* Fr₂OsO₂F₄ [C2/m]: DFT-r2SCAN mean net atomic charge of Fr from Bader analysis 0.95 e, mean net atomic charge of Os from Bader analysis 2.68 e, mean net atomic charge of O from Bader analysis -0.87 e, mean net atomic charge of F from Bader analysis -0.71 e
* Ba₂Sr₄As₃F₂ [I4/mmm]: r²SCAN+rVV10 mean net atomic charge of Ba from Bader analysis 1.26 e, mean net atomic charge of Sr from Bader analysis 1.40 e, mean net atomic charge of As from Bader analysis -2.10 e, mean net atomic charge of F from Bader analysis -0.91 e
* Y₃Au₂Ga₄ [C2/m]: DFT-r2SCAN mean net atomic charge of Y from Bader analysis 1.71 e, mean net atomic charge of Au from Bader analysis -1.58 e, mean net atomic charge of Ga from Bader analysis -0.49 e
* Ag₃BiTe₄ [Pmn2₁]: r²SCAN+rVV10 mean net atomic charge of Ag from Bader analysis 0.12 e, mean net atomic charge of Bi from Bader analysis 0.65 e, mean net atomic charge of Te from Bader analysis -0.25 e
* Fe₂PtCu [I4/mmm]: DFT-r2SCAN mean net atomic charge of Fe from Bader analysis 0.54 e, mean net atomic charge of Pt from Bader analysis -1.09 e, mean net atomic charge of Cu from Bader analysis 0.01 e
* spinel trihafnium tetranitride: DFT-r2SCAN mean net atomic charge of Hf from Bader analysis 2.44 e, mean net atomic charge of N from Bader analysis -1.83 e
* Zn2InGa5 [Immm]: DFT-r2SCAN mean net atomic charge of Zn from Bader analysis -0.08 e, mean net atomic charge of In from Bader analysis 0.34 e, mean net atomic charge of Ga from Bader analysis -0.03 e
* TiV2B2 [P4/mbm]: DFT-r2SCAN mean net atomic charge of Ti from Bader analysis 1.09 e, mean net atomic charge of V from Bader analysis 0.84 e, mean net atomic charge of B from Bader analysis -1.38 e
* Nb₅Si₄ [P4₁2₁2]: DFT-r2SCAN mean net atomic charge of Nb from Bader analysis 0.88 e, mean net atomic charge of Si from Bader analysis -1.10 e
* HfTiB₃ [Cmcm]: DFT-r2SCAN mean net atomic charge of Hf from Bader analysis 1.19 e, mean net atomic charge of Ti from Bader analysis 1.54 e, mean net atomic charge of B from Bader analysis -0.91 e
* GaAl2 [Fddd]: DFT-r2SCAN mean net atomic charge of Ga from Bader analysis -0.82 e, mean net atomic charge of Al from Bader analysis 0.41 e
* K₄TlBr₅ [I4/m]: r²SCAN+rVV10 mean net atomic charge of K from Bader analysis 0.84 e, mean net atomic charge of Tl from Bader analysis 0.66 e, mean net atomic charge of Br from Bader analysis -0.80 e
* CdS2O7 [P21/c]: DFT-r2SCAN mean net atomic charge of Cd from Bader analysis 1.54 e, mean net atomic charge of S from Bader analysis 4.02 e, mean net atomic charge of O from Bader analysis -1.37 e
* Fr₂MgSn [Cmcm]: DFT-r2SCAN mean net atomic charge of Fr from Bader analysis 0.63 e, mean net atomic charge of Mg from Bader analysis 1.05 e, mean net atomic charge of Sn from Bader analysis -2.32 e
* Ba₄Al₃Ge₅ [P6̄m2]: DFT-r2SCAN mean net atomic charge of Ba from Bader analysis 1.17 e, mean net atomic charge of Al from Bader analysis 1.04 e, mean net atomic charge of Ge from Bader analysis -1.56 e
* TlNiCl₃ [P6₃/mmc]: r²SCAN+U mean net atomic charge of Tl from Bader analysis 0.82 e, mean net atomic charge of Ni from Bader analysis 1.16 e, mean net atomic charge of Cl from Bader analysis -0.66 e
* LaMg₅Zn₂ [Immm]: DFT-r2SCAN mean net atomic charge of La from Bader analysis 1.32 e, mean net atomic charge of Mg from Bader analysis 1.01 e, mean net atomic charge of Zn from Bader analysis -3.18 e
* SrCaSe2 [P4/mmm]: r²SCAN+rVV10 mean net atomic charge of Sr from Bader analysis 1.49 e, mean net atomic charge of Ca from Bader analysis 1.52 e, mean net atomic charge of Se from Bader analysis -1.50 e
* La₆PdGa₂ [P6̄2m]: DFT-r2SCAN mean net atomic charge of La from Bader analysis 0.92 e, mean net atomic charge of Pd from Bader analysis -1.96 e, mean net atomic charge of Ga from Bader analysis -1.77 e
* Ra₂NpS₄ [Pbam]: r²SCAN+rVV10 mean net atomic charge of Ra from Bader analysis 1.51 e, mean net atomic charge of Np from Bader analysis 2.08 e, mean net atomic charge of S from Bader analysis -1.27 e
* PtC2N2H8Cl2 [P-1]: r²SCAN+rVV10 mean net atomic charge of N from Bader analysis -1.04 e, mean net atomic charge of H from Bader analysis 0.25 e, mean net atomic charge of Pt from Bader analysis 0.64 e, mean net atomic charge of C from Bader analysis 0.29 e, mean net atomic charge of Cl from Bader analysis -0.58 e
* KThReN₄ [P2₁/m]: DFT-r2SCAN mean net atomic charge of K from Bader analysis 0.85 e, mean net atomic charge of Th from Bader analysis 2.54 e, mean net atomic charge of Re from Bader analysis 2.20 e, mean net atomic charge of N from Bader analysis -1.40 e
* C8H20F6N4O6PRh2 [P-1]: r²SCAN+rVV10 mean net atomic charge of N from Bader analysis -1.25 e, mean net atomic charge of H from Bader analysis 0.26 e, mean net atomic charge of Rh from Bader analysis 1.17 e, mean net atomic charge of C from Bader analysis 0.70 e, mean net atomic charge of P from Bader analysis 4.00 e, mean net atomic charge of O from Bader analysis -1.18 e
* La₆Pd₂N [P2₁/c]: DFT-r2SCAN mean net atomic charge of La from Bader analysis 0.96 e, mean net atomic charge of Pd from Bader analysis -1.93 e, mean net atomic charge of N from Bader analysis -1.81 e
* Rh₂MnIn [Fm3̄m]: DFT-r2SCAN mean net atomic charge of Rh from Bader analysis -0.74 e, mean net atomic charge of Mn from Bader analysis 0.85 e, mean net atomic charge of In from Bader analysis 0.64 e
* Hf₂MnGa₆ [C2/m]: DFT-r2SCAN mean net atomic charge of Hf from Bader analysis 1.43 e, mean net atomic charge of Mn from Bader analysis 0.14 e, mean net atomic charge of Ga from Bader analysis -0.50 e
* Hf₄AgZn [P4/mmm]: DFT-r2SCAN mean net atomic charge of Ag from Bader analysis -1.19 e, mean net atomic charge of Zn from Bader analysis -1.16 e
* MnPdRhSe₄ [Cm]: DFT-r2SCAN mean net atomic charge of Mn from Bader analysis 1.14 e, mean net atomic charge of Pd from Bader analysis 0.25 e, mean net atomic charge of Rh from Bader analysis 0.33 e, mean net atomic charge of Se from Bader analysis -0.43 e
* Nb₂Pd₈In [C2/m]: DFT-r2SCAN mean net atomic charge of Nb from Bader analysis 1.44 e, mean net atomic charge of Pd from Bader analysis -0.45 e, mean net atomic charge of In from Bader analysis 0.75 e
* Ba2MgS3 [Pnma]: r²SCAN+rVV10 mean net atomic charge of Ba from Bader analysis 1.48 e, mean net atomic charge of Mg from Bader analysis 1.65 e, mean net atomic charge of S from Bader analysis -1.54 e
* Ca₂Ir₂Si₂B [C2/m]: DFT-r2SCAN mean net atomic charge of Ca from Bader analysis 1.41 e, mean net atomic charge of Ir from Bader analysis -1.78 e, mean net atomic charge of Si from Bader analysis 0.34 e, mean net atomic charge of B from Bader analysis 0.08 e
* LaSc₃Fe [Pm3̄m]: DFT-r2SCAN mean net atomic charge of La from Bader analysis 0.60 e, mean net atomic charge of Sc from Bader analysis 1.05 e, mean net atomic charge of Fe from Bader analysis -3.75 e